Calculations on the (110) ordered Sc0.5In0.5N surface (space group P4/mmm) (9.1 Å thin film) with PBE0 yield a computed direct band gap of 2.285 eV.

Calculations on Ta3SiC4 (space group P-43m) with MACE-MPA-0 (machine-learned potential) yield a Voigt–Reuss–Hill shear modulus of 49.47 GPa, an E_Hill of 135.8 GPa, an ω_max(Γ) of the simulation cell of 605.6 cm-1, a ΔH_mix relative to SiC (F-43m) and TaC (F-43m) of 182.6 meV/atom, an isotropic Poisson ratio (VRH) of 0.372 and a polycrystalline longitudinal sound velocity of 4.940 km s⁻¹.